Computed values

Nb3Al2 in P4/mbm, #127 by MACE-MPA-0 (machine-learned potential) -> formation energy -0.3 eV atom⁻¹
YZrCu2 in Fm-3m, #225 by TM -> formation energy 0.0 eV atom⁻¹
Ga5N2PSbAs in Cm by PBEsol -> formation energy -0.1 eV atom⁻¹
Zr2Ti4CuAgN2 in I4/mmm, #139 by PBEsol -> formation energy -0.9 eV atom⁻¹
Ba2HgAsSb in P21/m by r2SCAN -> formation energy -1.0 eV atom⁻¹
ScAl2CNO in R-3m, #166 by r2SCAN+rVV10 -> formation energy -1.9 eV atom⁻¹
NaCuS in P63/mmc, #194 by vdW-DF-cx -> formation energy -0.8 eV atom⁻¹
AuGa5 in P-62m, #189 by MS-B86bl -> formation energy 0.0 eV atom⁻¹
Ta2Nb2CN in P3m1, #156 by PET-OMAD-S (machine-learned potential) -> formation energy -0.8 eV atom⁻¹
ordered Mg0.5Zn0.5Ti in P4mm, #99 by r2SCAN -> formation energy -0.1 eV atom⁻¹
YPtGe3 in I4mm, #107 by PET-OMat-S (machine-learned potential) -> formation energy -0.6 eV atom⁻¹
Cd6SSe2Te3 in Pm by AM05 (remark: doubtful: it includes the strain energy of another functional's geometry) -> formation energy -0.5 eV atom⁻¹